Calculated properties

[r²SCAN on HSE06 geometries] rutile GeO2 [P42/mnm], Tc on Ge's site, charge -1, spin 1, about D2h symmetry, nucleus: O with 2 Ge at 1.84 Å and 1 Tc at 2.00 Å, 2.0 Å from the atom with the most spin, mean of 2 alike: ¹⁷O quadrupolar coupling constant C_Q = 6.96 MHz, ∫(ρ↑ − ρ↓) dV over the atom's Voronoi cell = 0.073 electrons
[r²SCAN+rVV10] reconstructed clean C54-TiSi2(001) after adsorption of 0.6 S per nm², reaction H2S(g) → S(surface) + H2(g), A = 1.57 nm² per surface cell (remark: not checked against measurements; a rebuilt layer, which a real surface needn't reach): mean energy of reaction for building up this coverage from zero = -2.19 eV
[r²SCAN with HSE06 band edges] ordered In0.5Al0.5P [P-4m2], Re replacing Al (remark: spin-orbit coupling matters here, and is left out; less sure for a partly filled d or f shell): transition level ε(+1/+2) measured from the VBM = 0.33 eV, transition level ε(+1/+2) measured down from the CBM = 1.94 eV, transition level ε(0/+1) measured from the VBM = 0.78 eV, transition level ε(0/+1) measured down from the CBM = 1.49 eV, transition level ε(-1/0) measured from the VBM = 1.82 eV, transition level ε(-1/0) measured down from the CBM = 0.44 eV
[r²SCAN+rVV10] layered hexagonal phase of Al0.75Sc0.25N containing zinc at 2.08% and hafnium at 2.08% of the cation sites, constrained to stay flat, fully relaxed Al34Sc12HfZnN48 supercell, one special quasi-random structure: effective coordination of Hf atoms = 4.9, average length of bonds to Hf = 2.077 Å, effective coordination of N atoms = 4.5, average length of bonds to N = 2.000 Å